{"formula": "La12Co5Ir", "sg": "C2/m", "xc": "r²SCAN+rVV10", "⟨V_Bader⟩(La) [Å^3]": 32.3, "⟨V_Bader⟩(Co) [Å^3]": 25.1, "⟨V_Bader⟩(Ir) [Å^3]": 33.5}